Simulation summary

Within r²SCAN+rVV10 shifted to the HSE06 gap, Br$_2$Cl$_6$Tl$_3$U (C2/m) is found to have a static index of refraction (electronic only) of 2.09, a clamped-ion dielectric permittivity ε(∞) of 4.35, a refractive index n (λ = 589 nm) of 1.88, an optical birefringence (λ → ∞) of 0.120, a birefringence Δn at 589 nm of 0.397 and an energy at which direct absorption first reaches 1 per micrometre of 1.57 eV. Within r²SCAN, Bi$_2$CaO$_6$Te (R3) is found to have a Pugh's ductility index (B/G) of 3.64, a longitudinal acoustic velocity of 2.87 km s⁻¹, a shear wave velocity of 1.29 km s⁻¹, an average sound velocity of 1.45 km s⁻¹, a Debye temperature of 172 K and a κ$_L$,min of 0.48 W m-1 K-1.